## LaNa2SbS4 [P2/m]
r2SCAN+D3(BJ)-ATM results
remark: doubtful
CBM effective mass: 0.40 m0

## Zr3Pd4As4 [I-42m]
r²SCAN results
CBM effective mass: 0.43 m0

## Al2In3P4As [Imm2]
PBEsol results
CBM effective mass: 0.11 m0

## InSbSe [Pm]
PBEsol+D3 results
CBM effective mass: 0.35 m0

## Zn3Sr3BaF14 [P31m]
PBEsol results
CBM effective mass: 0.55 m0

## Zn3CdO8 [R-3]
r²SCAN results
CBM effective mass: 1.36 m0

## hafnium germanate (HfGeO4) [P4/nbm]
LDA results
remark: doubtful
CBM effective mass: 0.99 m0

## AsS2 [C2], sheet, 2 layers
HSE06+D3 results
CBM effective mass: 1.04 m0

## Hf2SnS5Se [Cm]
LDA results
CBM effective mass: 0.53 m0

## MnYCsBr6 [P312]
r²SCAN results
remark: doubtful
CBM effective mass: 3.22 m0

## LiNbO3-type MgTiO3 [R3c]
HSE06 results
CBM effective mass: 1.70 m0

## TiZr2S4Se2 [Cm]
r2SCAN-L results
remark: doubtful
CBM effective mass: 0.81 m0

## Cs2Cu2SSe [Amm2]
vdW-DF3-opt1 results
CBM effective mass: 0.44 m0

## InCdLiTeSe2 [P1]
PBEsol results
CBM effective mass: 0.13 m0

## In2Zn4AsPN8 [Pm]
PBEsol results
CBM effective mass: 0.19 m0

## Al2V2O7 [C2/c]
PBEsol results
CBM effective mass: 2.24 m0